DFT results

1. KLi2Bi (#225): QSGW with the vertex bandgap E_g (QSGW + vertex) 1.65 eV, vertex-corrected QSGW direct band gap 1.65 eV